formula	space group	case	method	result	measured
Cu2AlBSe4	I-4	temperature: 900, carriers: electrons, doping: 19	r2SCAN's bands with HSE06's correction to the gap (with spin-orbit coupling)	bandgap calculated with spin–orbit coupling (SOC) 2.61 eV	-
AlSb	#216	temperature: 900, carriers: electrons, doping: 19	r2SCAN's bands with HSE06's correction to the gap (with spin-orbit coupling)	bandgap calculated with spin–orbit coupling (SOC) 1.56 eV	AlSb (cubic, F-43m): band gap = 1.62 eV (298 K)
Bi2WO6	#41	gap: HSE06, wavelength: 589, thickness: 500	HSE06 (with r2SCAN's spin-orbit coupling added)	bandgap calculated with spin–orbit coupling (SOC) 3.27 eV; computed offset of the smallest direct gap above the band gap in the presence of spin-orbit interaction 0.01 eV	-
Ca6CdMnO8	#123	-	r2SCAN+U	bandgap calculated with spin–orbit coupling (SOC) 1.76 eV	-
Mg30CdZnO32	#123	-	HSE	bandgap calculated with spin–orbit coupling (SOC) 5.73 eV; density ρ 3.90 g/cm^3; E_compound − E_competing phases 17 meV/atom	-
Ga4SnSb2Te	#121	temperature: 900, carriers: electrons, doping: 19	r²SCAN	bandgap calculated with spin–orbit coupling (SOC) 0.26 eV	-
TiNb3O6	#148	temperature: 300, carriers: holes, doping: 19	r2SCAN's bands with HSE06's correction to the gap (with spin-orbit coupling)	bandgap calculated with spin–orbit coupling (SOC) 1.39 eV	-
ilmenite-type NaBiO3	-	temperature: 600, carriers: holes, doping: 19	r2SCAN's bands with HSE06's correction to the gap (with spin-orbit coupling)	bandgap calculated with spin–orbit coupling (SOC) 2.81 eV	NaBiO3 (R-3): band gap = 2.6 eV